At the HSE06 level, the (11-20) surface of CuGePS (R3m) (9.3 Å film) (remark: doubtful: it includes the strain energy of another functional's geometry) shows a surface energy of 0.6 J/m². According to HISS, a Fr2NaInF6(110) slab (Fm-3m) (12.7 Å thick film) (remark: doubtful: it includes the strain energy of another functional's geometry) has a surface energy of 0.3 J/m². According to r2SCAN+rVV10, a Ti2Pt3Zn(100) slab (C2/m) (12.3 Å thick film) (remark: doubtful: it includes the strain energy of another functional's geometry) has a surface energy of 2.3 J/m². At the MACE-MPA-0 (machine-learned potential) level, TiIr4Al5 (P4/mmm) shows an elastic constant C44 of 123.7 GPa, a Poisson's ratio (Hill average) of 0.307, a longitudinal speed of sound in a polycrystal of 5.475 km/s, a transverse speed of sound in a polycrystal of 2.891 km/s and an elastic Debye temperature of 398.0 K. According to PBEsol, an Ag5Se(10-10) slab (P-62m) (4.4 Å thick film) has a calculated band gap of 0.0 eV. At the PET-OMat-S (machine-learned potential) level, Ta2Nb3Ge (Cmmm) shows a bulk modulus of 171 GPa. According to r²SCAN, an In3Ga2P4Sb(11-20) slab (R3m) (4.1 Å thick film) has a surface energy of 0.4 J/m². At the TASK level, Ge replacing As (site 1 of 4) in CdAl4As4Se (R3m) (1 of 16 replaced) (remark: doubtful: the moment doesn't fit the electron count, so bands are partly filled on this k-mesh) shows a calculated widest gap near the Fermi level of 1.790 eV and a calculated gap between filled and empty levels of 0.000 eV. According to rVV10, Sb2S2Te (R3m) has a calculated band gap of 0.6 eV. According to BEEF-vdW, a La2AgCu(100) slab (Pmn21) (4.7 Å thick film) has a work function of 3.1 eV. According to AM05, Co5Ag2Cu (P3m1) has a density of states within about 0.4 eV of the Fermi level of 0.900 states/eV per atom, a spin polarisation near the Fermi level of -61.64 % and a largest spin moment on one atom of 1.717 μB. According to r²SCAN, Ba substituting for Y in orthorhombic LaYO3 (Pnma) (12.5% Ba) has a net spin moment of the cell of 1 μB and a largest spin moment on one atom of 0.594 μB. According to PBEsol, In replacing Au (site 2 of 3) in V2Au3 (P4/nmm) (1 of 24 replaced) (remark: not the ground state; doubtful: the cells may be in different spin or electronic states, so their differences needn't come from the stated change) has a lattice constant a of 3.292 Å, a lattice constant c of 14.50 Å, a mean distance from the doped site to its 14 nearest neighbours of 2.972 Å and a change in volume per atom of 0.996 %. At the SG4 level, a neutral N vacancy in Y4N2S2Se (C2/m) (27-atom cell, from the pure elements) (remark: doubtful: it includes the strain energy of another functional's geometry) shows a formation energy of 3.2 eV. According to vdW-DF-cx, an InSbTe2(11-20) slab (R3m) (10.7 Å thick film) has an electron affinity of 4.1 eV. At the r²SCAN level, Cd replacing Sn in Ti6PtSn2 (P-62m) (1 of 6 replaced) (remark: doubtful) shows a substitution energy of 1.4 eV. According to PET-OMat-S (machine-learned potential), MnAu2Ga (Fm-3m) has a shear modulus (Hill average) of 13.61 GPa, a Young's modulus (Hill average) of 39.14 GPa, an elastic constant C11 of 107.8 GPa, an elastic constant C12 of 104.3 GPa, an elastic constant C44 of 37.35 GPa and a Poisson's ratio (Hill average) of 0.438. At the r2SCAN+rVV10 level, the neutral Br vacancy (next to 1 Ca and 2 Pb) in a sheet of Ca2PbBr6 (27 atoms per supercell) (remark: doubtful) shows an electron affinity of 4.3 eV. At the r²SCAN level, Fe replacing Pt in A15 V3Pt (Pm-3n) (1 of 8 replaced) shows a density of states within about 0.4 eV of the Fermi level of 1.096 states/eV per atom. At the HISS level, a Ca4Zn3Sn(10-10) slab (R-3m) (7.5 Å thick film) shows a density of states within about 0.2 eV of the Fermi level of 0.550 states/eV per atom. At the r2SCAN+D3(BJ) level, body-centered cubic vanadium metal shows a density of states within about 0.2 eV of the Fermi level of 1.657 states/eV per atom and a mean Fermi velocity of 4.204 10⁵ m/s. According to r2SCAN+rVV10, Fe replacing Ni in Sc2Ni (Fd-3m) (1 of 8 replaced) has a substitution energy of 1.4 eV. At the HSE06 level, the (001) surface of PbTe2 (Pnnm) (9.5 Å film) (remark: doubtful: it includes the strain energy of another functional's geometry) shows a surface energy of 0.1 J/m². According to LDA, a RbMo3Se3(0001) slab (P63/m) (6.7 Å thick film) has a work function of 4.4 eV.